Calculated properties

Mg$_{3}$H$_{4}$Si$_{2}$O$_{9}$ (P31m), sheet, layer count 1 | r2SCAN+rVV10 (remark: doubtful) | VBM depth below vacuum: 4.67 eV
Ti$_{3}$Fe$_{2}$Ga (P4/mmm), (101) surface, 8.3 Å thick layer | GGA-PBEsol | DOS within ~0.2 eV of E$_{F}$: 0.796 states/eV per atom
Cr$_{8}$Rh (I4/mmm) | r²SCAN | DOS within ~0.4 eV of E$_{F}$: 0.935 states/eV per atom
stannite copper cadmium germanium selenide | HSE | computed highest occupied to lowest unoccupied eigenvalue gap: 0.925 eV
BaYZn$_{2}$Ge$_{2}$ (P$\bar{3}$m1), (11$\bar{2}$0) surface, 8.5 Å thick layer | GGA-PBEsol | DOS within ~0.2 eV of E$_{F}$: 0.693 states/eV per atom
Co3Ni3Cu (P63/m) | EAM (force field) | lowest Γ-point phonon frequency excluding acoustic modes (imaginary reported as negative): 131.7 cm⁻¹
MgTaPd$_{6}$ (P4/mmm) | r2SCAN+SOC | DOS within ~0.4 eV of E$_{F}$: 0.488 states/eV per atom
HfZrN$_{2}$O (I4mm) | RPA@r2SCAN | mixing enthalpy with respect to I4/mmm Hf$_{2}$N$_{2}$O and I4/mmm Zr$_{2}$N$_{2}$O: 0.343 meV/atom